Bi1 O6 Sr2 Ta1 (P2₁/c) by DFT-PBEsol -> volume per atom 14.6 Å³ per atom
C2 Ca1 In2 (P2/m) by WC -> minimum optical phonon frequency ω_min at the Γ point (imaginary modes negative) -157.7 cm-1